DFT results

F on O's site in a stack of amorphous HfO2 between Ru(0001) electrodes, 4.0 Å from the electrode's outer plane at interface 1, in the amorphous HfO2, at a site bonded to 3 Hf, 10.5×10¹³ per cm² by r²SCAN (remark: one site in one model; the defect moves or rebonds away from this site; not checked against measurements) → E_f(EF,electrode) relative to molecular F2 and molecular O2 -0.57 eV